| formula | space group | system | method | strain normal to the (001) plane [%] |
|---|---|---|---|---|
| scandium ruthenium cobalt carbide ScRuCo2C | #123 | (001) in-plane biaxial strain of +1% | r2SCAN | -0.408 |